Simulation summary

Rh2O3(II)-type Ga2O3 (100) surface, 11.0-Å-thick slab by DFT-PBEsol → surface formation energy 1.2 J m-2
Ba2PrSbO6 in R-3 by DFT-HSE06 → largest local magnetic moment (spin contribution) 1.886 μB
WNi3 in I4/mmm by PBEsol+DMFT → largest screened d-shell local moment in the paramagnetic phase 0.056 μB, max. instantaneous d moment 1.052 μB, quasiparticle mass enhancement 1.172
Sc2HfIn3 in P4/mmm by MACE-MPA-0 (machine-learned potential) → single-crystal elastic constant C44 60.43 GPa, Poisson's ratio (Hill) 0.262, polycrystalline longitudinal sound velocity 4.193 km/s, transverse sound velocity v_t of the polycrystalline aggregate 2.382 km/s, Debye temperature from elastic constants 280.5 K
CuGaTe2 in P3m1, I_Te defect (next to 3 Cu and 1 Ga), 1 in every 18 substituted by DFT-r2SCAN → substitution energy E_sub 0.4 eV
Pd4Au4Bi, (100) thin film, about 9 Å thick, orientation given in the ordered crystal's axes, with copper in place of the outermost gold by DFT-HSE06 → calculated bandgap 0.0 eV
MnAlSi (001) surface in P4/nmm, 11.4-Å-thick slab by optB86b-vdW+SOC (remark: doubtful: it includes the strain energy of another functional's geometry) → surface formation energy 1.9 J m-2
Ra2LaOsO6 in Fm-3m, Cu_i[0] defect, simulation box of 30 atoms by r²SCAN+D3(BJ) (remark: not the ground state) → total spin magnetic moment of the cell 8 μB, largest local magnetic moment (spin contribution) 1.545 μB
Mg3HfNi4 in P4/mmm, H_i[0] defect, 32-atom supercell, referenced to the pure elements by SevenNet-l3i5 (machine-learned potential) → E_form -0.2 eV
Hf3TaSb4 in R3 by DFT-PBEsol (remark: doubtful) → E_mix (ref. HfSb and TaSb, both P213) -3.965 meV/atom
CuGaSiO4 in I212121, Al substituting for Si, 1 in 4 by DFT-r2SCAN → calculated widest band gap in the vicinity of the Fermi level 0.624 eV, calculated highest occupied to lowest unoccupied eigenvalue gap 0.000 eV
AlB2-type HfB2 in P6/mmm, Li_Hf defect, 1 in every 8 substituted by DFT-PBEsol → DOS near E_F (about ±0.4 eV) 0.139 states/eV per atom
NbPd2 (110) surface in I4/mmm, 7.1-Å-thick slab by LDA (VWN) → DOS near E_F (about ±0.2 eV) 0.809 states/eV per atom
La3Pt4Ge2Si2 in Immm, Va_Pt[0] defect (4-fold site), 33-atom supercell, referenced to the pure elements by SOGGA11 (remark: doubtful: it includes the strain energy of another functional's geometry) → E_form 1.5 eV
Sc6Au5Ag, (010) thin film, approx. thickness: 7 Å, orientation: {110} (parent cubic basis) by DFT-r2SCAN → work function 3.6 eV
Ti8Ta6Al (0001) surface in R-3, 11.2-Å-thick slab by r²SCAN+SOC (remark: doubtful: it includes the strain energy of another functional's geometry) → surface formation energy 2.1 J m-2
1T-SnS2, Sc_Sn defect, 1 in every 9 substituted by HSE06+D3(BJ) → calculated widest band gap in the vicinity of the Fermi level 1.872 eV, calculated highest occupied to lowest unoccupied eigenvalue gap 0.000 eV; vs experiment: SnS2 (P-3m1): band gap 2.1 eV (n-type)
Pd6Ga8Al in R-3, Va_Pd[0] defect, 30-atom supercell, referenced to the pure elements by r²SCAN+SOC (remark: doubtful: it includes the strain energy of another functional's geometry) → E_form 1.9 eV
YScRhPt in P4mm, Y_Sc[0] defect, 32-atom supercell, referenced to the pure elements by SevenNet-0 (machine-learned potential) → E_form 0.4 eV
Pd2Pt3Te in C2/m by DFT-r2SCAN → formation enthalpy -0.1 eV per atom
CoGa2 (001) surface in Cmcm, 22.4-Å-thick slab by HISS → work function 4.2 eV
Ba2GeAs2 in P21/c, Se substituting for As (site 2 of 2), 1 in 16 by r²SCAN+D3(BJ) (remark: doubtful: it includes the strain energy of another functional's geometry) → substitution energy E_sub -0.8 eV
PbFAt, Sb substituting for Pb in a sheet, 1 in 8 by DFT-PBEsol → total spin magnetic moment of the cell 1 μB, largest local magnetic moment (spin contribution) 0.322 μB
Cs2K2HgAs2 in R-3m, Va_As[0] defect, 28-atom supercell, referenced to the pure elements by DFT (LDA) (remark: doubtful: it includes the strain energy of another functional's geometry) → E_form 1.9 eV
YPd4Al3 in R-3m, Ge_Al defect (7-fold site), 1 in every 12 substituted by r²SCAN+SOC → DOS near E_F (about ±0.4 eV) 0.387 states/eV per atom
Sc2Se3 in P21/m, (010) surface, 7.6 Å film by DFT-HSE06 → surface formation energy 0.6 J m-2
YLuZr2Co2Ni2Al2 in Pmm2 by DFT-r2SCAN → mass density 7.232 g/cm³, average distance from each atom to its closest neighbor 2.549 Å, a 4.095 Å, unit-cell parameter b 5.273 Å, unit-cell parameter c 7.822 Å, average nearest-neighbor distance around Y (CN = 15) 3.096 Å
Hf4FePt in P4/mcc, Al_Fe defect, 1 in every 4 substituted by DFT-r2SCAN → substitution energy E_sub -0.1 eV
ordered W0.5Mo0.5Ge0.5Si1.5 in P4mm by DFT-r2SCAN → a 3.236 Å, unit-cell parameter c 7.915 Å
LaScAl2 in P4/mmm, Zn substituting for Al, 25% Zn by SCAN → DOS near E_F (about ±0.4 eV) 0.578 states/eV per atom
CaPdNiP2 (100) surface in I-4m2, 6.0-Å-thick slab by DFT-r2SCAN → surface formation energy 1.1 J m-2
W2FeB2 in P4/mbm, Al_B defect, 1 in every 12 substituted by DFT-r2SCAN → a 5.810 Å, unit-cell parameter c 3.193 Å, ⟨d_NN⟩ at the dopant site 2.076 Å, per-atom volume change ΔV/V_0 3.146 %